1. distorted cubic TaN(100), bare, with adsorbed CF₂, associative (non-dissociative) adsorption at 0.65 nm⁻²: r²SCAN+rVV10 (remark: this method missed its lab check; the thin slab distorts; the surface is metastable, as it has a lower form; at best metastable, as a reacted form is lower in r2SCAN+rVV10) adsorption energy (negative if bound) -2.53 eV
2. step Cu(C₂H₅)* + H* ⟶ C₂H₆* + Cu* on the Cu(111) slab: r²SCAN+rVV10//rev-vdW-DF2 (remark: the same calculation in rev-vdW-DF2 missed its lab check; the saddle is only one stage's, and another may be higher; DFT didn't follow the whole path) activation barrier from the separately adsorbed reactants 0.74 eV
3. N/Ti-terminated TiN(100) with adsorbed O₂: RPBE//rev-vdW-DF2 (remark: the same calculation in rev-vdW-DF2 missed its lab check on binding energies) harmonic free energy of adsorption at 10 Pa (200 °C) -1.15 eV, harmonic free energy of adsorption at 10 Pa (300 °C) -0.89 eV, harmonic free energy of adsorption at 10 Pa (400 °C) -0.64 eV
4. ZnSe (F4̄3m, No. 216), N solute atom at an Se lattice site, coherent TB on (111),, twinned by rotation, not reflection, net charge -1: r²SCAN (remark: not checked against measurements) segregation energy (on the site nearest the fault plane, negative if bound, from the side of the polar fault on which the guest's energy is lower) 0.026 eV, segregation energy (on the lowest site near the fault, negative if bound, from the side of the polar fault on which the guest's energy is lower) 0.008 eV
5. clean ruthenium (0001) surface, reaction Ru(tmm)(CO)3 → Ru(tmm)(CO)2* + CO* (Ru(tmm)(CO)3 = tricarbonyl(trimethylenemethane)ruthenium) at a full inhibitor layer of butylphosphonic acid (bound by BuPO3H2 → PC4H10O3* + ½ H2; 5.7 per nm²), 10 Pa gas pressure, 1.57 nm² cell: transition-state theory on r²SCAN+rVV10 (remark: not checked against measurements; a structure isn't fully relaxed; a surface atom is drawn up, over an unknown barrier; from a constrained structure, not a true saddle; other bonds change too; the final products' energy is unknown; the reference layer relaxed to a lower form; with estimated vibrations) log10 of the net rate per site in s⁻¹, ignoring competing reactions (150 °C) -70.3, log10 of the net rate per site in s⁻¹, ignoring competing reactions (250 °C) -57.1, log10 of the net rate per site in s⁻¹, ignoring competing reactions (350 °C) -48.1
6. vacant O site near the junction of Si₄O₅N₂ with the (001) surface of Si, site in the amorphous Si₄O₅N₂ film, 0.3 Å off interface 1, CN = 2 (Si): r²SCAN (remark: one site in one model; shallow levels aren't counted) stable charge across the gap of Si 0.00 e
7. a-InGaZnO₄ (low density, 5.24 g/cc), Zn atom (with a share of the trapped electrons; neighbours O at 1.90, 1.98 and 2.20 Å; nearest metal Ga at 2.51 Å; 1.75 Å from the defect) at an O vacancy (charge 0; the missing O was bonded to 1 Ga and 3 Zn; nearest metals Ga at 1.6 Å, Zn at 1.7 Å, Zn at 2.5 Å, Zn at 2.6 Å and Zn at 3.7 Å): r²SCAN (remark: such values missed their lab check; a learned potential made the glass) quadrupole coupling C_Q of ⁶⁷Zn 26.6 MHz, field-gradient asymmetry η 0.53
8. an interstitial O2 molecule in amorphous In-Zn oxide (In:Zn = 2:1), at a site beside a void where it rests at charge 0 as a triplet O2 molecule, with O bonded to no metal, and O bonded to In at 2.56 Å: HSE06 (relaxed in HSE06) (remark: a learned potential made the glass; not checked against measurements, and a related check on crystals missed; one site in one model) transition level below conduction band (0/-2) 0.36 eV, transition level below conduction band (0/-1) 0.21 eV, transition level below conduction band (-1/-2) 0.52 eV
9. the gas-phase ligand exchange CrO2Cl2 + Si2H6 → CrH(O)2Cl + SiH3SiH2Cl: ωB97X-D3(BJ) (remark: a species has a lower, rearranged form) reaction entropy at 298 K and 1 bar 26.9 J/(mol K), zero-point contribution to the reaction enthalpy -0.2 kJ/mol
10. Al atom dissolved interstitially in amorphous SiO₂, defect charge 0, ensemble average over cells: r²SCAN+rVV10 on r²SCAN geometries (remark: not checked against measurements; a learned potential made the glass; a lower path may be missing; charge or spin leaves the guest in some cells) barrier to migrate 10 Å from its lowest site 2.59 eV
11. PdSi in amorphous form, prepared by the melt-quenching technique: LDA on PBEsol geometries (remark: a learned potential made the glass) density of states at the Fermi level 0.34 states/(eV atom), energy above the Pnma crystal 0.198 eV/atom
12. silicon nitride wet-etch step in which aqueous HF with HCl breaks the Si-N bond of the model cluster Si(NH₂)₃-N(SiH₃)₂, extra explicit H2O: 3, etchant: 1 mol/L, preassociated, mechanism: associative: PBE0-D3(BJ)/SMD//B3LYP-D4 (remark: this method missed its lab check) Gibbs energy of the reactant complex relative to the separated reactants (25 °C) -37.6 kJ/mol, Gibbs energy of the first transition state relative to the separated reactants (Si-O forms, 25 °C) -13.6 kJ/mol, Gibbs energy of the first intermediate relative to the separated reactants (adduct, 25 °C) -31.7 kJ/mol, Gibbs energy of the second transition state relative to the separated reactants (2 H transfers, 25 °C) -33.7 kJ/mol, Gibbs energy of the second intermediate relative to the separated reactants (adduct, 25 °C) -89.9 kJ/mol, Gibbs energy of the third intermediate relative to the separated reactants (adduct, 25 °C) -74.8 kJ/mol
13. CH₃C(CH₂)CH₂* on Al-terminated RuAl(100): rev-vdW-DF2 shortest bond from adsorbate C to surface Al 2.21 Å, longest C-C bond length within the adsorbate 1.50 Å
14. a 5-layer stack of WS2 in AbA CaC BcB CbC BaB stacking, sites lettered from the bottom, anions in capitals: r²SCAN+rVV10 (remark: not checked against measurements) interlayer binding energy (per interface) 22.42 meV/Å², electrostatic potential step (vacuum above minus below) 55.3 mV, out-of-plane 2D polarization (positive upward) 0.490 pC/m
15. vitreous AlN, reaction Al-N + NH3 → Al-NH2 + H-N of one molecule with one Al-N bond, at one 1.86 Å bond picked for a low product, with the attacked Al bonded to 4 N, and the leaving N to 4 Al at angles of 94°, 101° and 139° to the bond, with the molecule beside it, before it reacts: r²SCAN+rVV10 (remark: a learned potential made the glass; other bonds change too) Bader charge of the attacked Al 2.40 e, Bader charge of the leaving N -2.34 e, Bader charge of the molecule's N -1.59 e, Bader charge of the transferred H 0.48 e
16. amorphous In-Ga oxide (In:Ga = 2:1), H atom (neighbours In at 1.94 Å (which has 5 O), In at 1.94 Å (5 O); nearest O at 2.52 and 2.60 Å) at an O vacancy holding one H (charge +1; as H on metal; the missing O was bonded to 3 In and 1 Ga; nearest metals In at 2.1 Å, Ga at 2.1 Å, In at 2.4 Å, In at 2.6 Å and In at 3.3 Å): HSE06 on r²SCAN geometries (remark: such values missed their lab check, which had only other elements; a learned potential made the glass) quadrupole coupling C_Q of ²H 0.037 MHz, field-gradient asymmetry η 0.88